Computed values

- HfVSi4 [Amm2], (010) face, d_slab = 3.6 Å: vdW-DF-C09 (remark: doubtful: it includes the strain energy of another functional's geometry) surface energy σ 2.4 J/m²